Calculated properties

Cl* on clean GaAs(110), coverage of 0.74 nm⁻² by r2SCAN+rVV10 → closest bonding distance of adsorbate Cl to surface Ga 2.18 Å
HCl on fluorinated β-Ga<sub>2</sub>O<sub>3</sub>(010) (2.9 terminal F and 8.7 bridging F per nm²), molecularly adsorbed at 0.73 per nm² by r2SCAN+rVV10 (remark: partly dissociated, with a bond stretched by over 18%; the surface is metastable, as it has a lower form) → closest bonding distance of adsorbate Cl to surface Ga 2.32 Å, closest bonding distance of adsorbate H to surface F 1.16 Å, shortest Cl-H···F hydrogen bond length, from adsorbate H to acceptor F 1.16 Å, largest change in d(Cl–H) from the free to the adsorbed molecule 0.245 Å